Computed values

HfZr₃Zn₈ (#156) | DFT (r2SCAN) | dNN(Zn–Zn) 2.53 angstrom | minimum hafnium–zinc bond distance d_min 3.02 angstrom | minimum zirconium–zinc bond distance d_min 3.02 angstrom
Ga₂V₃O₈ (#15) | r²SCAN+U | θCW -84 K
C₁₀H₁₀BiN₁₁ (#36) | r²SCAN+rVV10 | atomic volume 11.1 A^3/atom
TiNbAlC (#186) | DFT (r2SCAN) | atomic volume 14.2 A^3/atom